Simulation summary

In$_{3}$TiSc$_{12}$ in P4/mmm, Mg-for-In substitution (Mg$_{\mathrm{In}}$) (site 1 of 2), 1 out of 6 by PET-OMAD-S (machine-learned potential) => ΔE$_{sub}$ 1.49 eV
CrInBaF$_{6}$ in P3m1, neutral Cr vacancy defect (Vac$_{\mathrm{Cr}}$), calculated in a cell of 54 atoms by r2SCAN => mean radial shift ⟨Δr⟩ of the defect's first neighbours (negative if inward) 0.200 Å, displacement d$_{max}$ of the most displaced host atom 0.901 Å